With r2SCAN+D4, we obtain for the trigonal ordered Hg0.5Zn0.5O(11-20) surface in #156 (5.1 Å thick film) a calculated band gap of 1.9 eV. With PBEsol, we obtain for the trigonal Sn3SSe2(10-10) surface in #164 (14.4 Å thick film) a calculated band gap of 0.2 eV. With PBEsol, we obtain for TiGeO4 in Cmmm a calculated band gap of 1.3 eV. With revPBE+D3(BJ), we obtain for CsGaS2-mC16 in C2/c a calculated band gap of 3.4 eV.